At the ωB97M-V//ωB97X-D3(BJ) level, the gas-phase dissociation AlMe2(OCH2CF3)⁺ (rearranged) → AlMe(OCH2CF3)⁺ (rearranged) + CH3 (remark: not checked against measurements) shows a 0 K dissociation energy of 0.72 eV. At the ωB97M-V//ωB97X-D3(BJ) level, the gas-phase dissociation BEtCl2⁺ → BEtCl + Cl⁺ (remark: not checked against measurements) shows a 0 K dissociation energy of 7.98 eV. At the ωB97M-V//ωB97X-D3(BJ) level, the gas-phase dissociation In(OiPr)3⁺ → In(OiPr)2 + OiPr⁺ (rearranged) (remark: not checked against measurements) shows a 0 K dissociation energy of 0.14 eV. At the ωB97M-V//ωB97X-D3(BJ) level, the gas-phase dissociation NEtMe⁻ → MeN=CH2 + CH3⁻ (parent molecule: ethylmethylaminyl radical) (remark: not checked against measurements) shows a 0 K dissociation energy of 1.55 eV. According to ωB97M-V//ωB97X-D3(BJ), the gas-phase dissociation CuCl(NCMe)⁺ → CuCl + MeCN⁺ (NCMe: acetonitrile) (remark: not checked against measurements; unsure, as CCSD(T) disagrees; the double hybrid and the other functionals disagree) has a 0 K dissociation energy of 4.84 eV. According to ωB97M-V//ωB97X-D3(BJ), AlH₂(OH₂)⁺ → AlH₂⁺ + H₂O (gas phase) (remark: not checked against measurements) has a 0 K dissociation energy of 2.10 eV. At the ωB97M-V//ωB97X-D3(BJ) level, the gas-phase dissociation Mg(vinyl)Cl⁻ → Mg(vinyl)⁻ + Cl (remark: not checked against measurements) shows a 0 K dissociation energy of 4.47 eV. According to ωB97M-V//ωB97X-D3(BJ), the gas-phase dissociation SiClBrI⁻ → SiClBr + I⁻ (remark: not checked against measurements) has a 0 K dissociation energy of 1.50 eV. According to ωB97M-V//ωB97X-D3(BJ), the gas-phase dissociation TeMe(vinyl)⁺ → TeMe⁺ + C2H3 (remark: not checked against measurements) has a 0 K dissociation energy of 3.27 eV. At the ωB97M-V//ωB97X-D3(BJ) level, the gas-phase dissociation ZrCp2Me⁺ → ZrCpMe + Cp⁺ (remark: not checked against measurements) shows a 0 K dissociation energy of 7.38 eV. According to ωB97M-V//ωB97X-D3(BJ), the gas-phase dissociation Ge(OH)(hfac)⁺ → Ge(hfac)⁺ + OH (hfac: hexafluoroacetylacetonato) (remark: not checked against measurements) has a 0 K dissociation energy of 1.73 eV. According to ωB97M-V//ωB97X-D3(BJ), the dissociation of ZrBr₂⁻ into ZrBr⁻ and Br in the gas phase (remark: not checked against measurements; a ground state's spin is unsure) has a 0 K dissociation energy of 5.07 eV. According to ωB97M-V//ωB97X-D3(BJ), the WOI + O⁺ dissociation channel of isolated WO₂I⁺ (remark: not checked against measurements) has a 0 K dissociation energy of 11.52 eV. At the ωB97M-V//ωB97X-D3(BJ) level, the gas-phase dissociation SiF3I⁻ → SiF2I⁻ + F (remark: not checked against measurements) shows a 0 K dissociation energy of 4.46 eV. According to ωB97M-V//ωB97X-D3(BJ), the gas-phase dissociation BMe2(SiCl3)⁻ → BMe2⁻ + SiCl3 (remark: not checked against measurements) has a 0 K dissociation energy of 4.84 eV. At the ωB97M-V//ωB97X-D3(BJ) level, the gas-phase dissociation MoCp2(OMe)⁻ → MoCp2 + OCH3⁻ (remark: not checked against measurements) shows a 0 K dissociation energy of 1.96 eV. At the ωB97M-V//ωB97X-D3(BJ) level, the gas-phase dissociation WFCl2⁻ → WCl2 + F⁻ (remark: not checked against measurements; a ground state's spin is unsure) shows a 0 K dissociation energy of 3.90 eV. According to ωB97M-V//ωB97X-D3(BJ), the gas-phase dissociation ZnH(SiMe3)⁺ → ZnH + SiMe3⁺ (remark: not checked against measurements) has a 0 K dissociation energy of 0.99 eV. At the ωB97M-V//ωB97X-D3(BJ) level, the gas-phase dissociation RhMe2⁺ → RhMe + CH3⁺ (remark: not checked against measurements; a ground state's spin is unsure) shows a 0 K dissociation energy of 4.04 eV. According to ωB97M-V//ωB97X-D3(BJ), the dissociation of HOI⁻ into IO⁻ and H in the gas phase (remark: not checked against measurements) has a 0 K dissociation energy of 3.45 eV. According to ωB97M-V//ωB97X-D3(BJ), the gas-phase dissociation CH2FCH=CH2⁻ (in loosely held pieces) → CH2FCHCH + H⁻ (parent molecule: 3-fluoropropene) (remark: not checked against measurements; the ion is at best metastable) has a 0 K dissociation energy of 3.76 eV. According to ωB97M-V//ωB97X-D3(BJ), the gas-phase reaction CF₃CH₂CF₃⁺ → CF₃CHCF₃⁺ (rearranged) + H (parent molecule: 1,1,1,3,3,3-hexafluoropropane) (remark: not checked against measurements) has a 0 K dissociation energy of 1.13 eV. According to ωB97M-V//ωB97X-D3(BJ), the gas-phase dissociation HfCp2(OMe)2⁻ → HfCp(OMe)2⁻ + Cp (remark: not checked against measurements; more diffuse functions might bind the anion more; the ion is at best metastable) has a 0 K dissociation energy of 3.31 eV. At the ωB97M-V//ωB97X-D3(BJ) level, the gas-phase dissociation SiEt(NMe2)⁻ → Si(NMe2)⁻ + C2H5 (remark: not checked against measurements; a ground state's spin is unsure; more diffuse functions might bind the anion more; the ion is at best metastable) shows a 0 K dissociation energy of 2.71 eV.